Calculated properties

- ZnZr2Sn [I4/mmm]: hybrid DFT (HSE06) (remark: without LO-TO splitting) highest Γ-point phonon frequency 224 cm-1
- ordered Sn0.5Ge0.5O2 [Pmmm], uniaxial [100] strain of +1.5%: rigid-ion Morse (force field) cell volume per atom 10.8 Å³ per atom
- SnSH2 [Cm], on the lattice of GeSH2: r²SCAN+rVV10 (remark: doubtful: it relaxed to a cell whose proportions differ from the given one's by over 8%) lowest optical phonon frequency at Γ (imaginary shown as negative) 98.87 cm-1
- HfPtPdCu [I-4m2], +2.4% biaxial strain parallel to (001): hybrid DFT (HSE06) lowest optical phonon frequency at Γ (imaginary shown as negative) 119.0 cm-1